Na2CdSiSe4 [I-42m] was studied in AM05, where its hole eff. mass (directional harmonic avg.) equals 0.883 m_0.
Within r²SCAN+D3(BJ), a 2D sheet of ScTeI [Pmmn] (1L) is found to have a hole eff. mass (directional harmonic avg.) of 0.261 m_0.
Within mBEEF, HfCrRuAl [F-43m] is found to have a hole eff. mass (directional harmonic avg.) of 0.189 m_0 and a maximum local spin moment of 3.186 μ_B.
Sr2AgSbO6 [I4/m] was studied in DFT-LDA (remark: doubtful), where its hole eff. mass (directional harmonic avg.) equals 1.428 m_0.
Within DFT (r2SCAN), AcLaTl2Te2Se2 [P2/m] is found to have a hole eff. mass (directional harmonic avg.) of 0.293 m_0, a GH of 17.63 GPa, a Young's modulus E in the Hill approximation of 44.54 GPa, a mixing energy relative to AcLaTl2Se4 and AcLaTl2Te4 in the P2/m structure of 31.49 meV atom⁻¹, a VRH Poisson's ratio of 0.263 and a longitudinal acoustic velocity (polycrystalline average) of 2.867 km s⁻¹.
Within DFT (r2SCAN), MgZnAl4O8 [Amm2] (remark: doubtful) is found to have a hole eff. mass (directional harmonic avg.) of 2.015 m_0.
Within SCAN, CuCdHgAlS4 [I-4] is found to have a hole eff. mass (directional harmonic avg.) of 0.490 m_0.
Y4Cu4O4Se3S [I4mm] was studied in DFT (r2SCAN), where its hole eff. mass (directional harmonic avg.) equals 0.716 m_0 and its mixing energy relative to YCuOSe and YCuOS in the P4/nmm structure equals 1.227 meV atom⁻¹.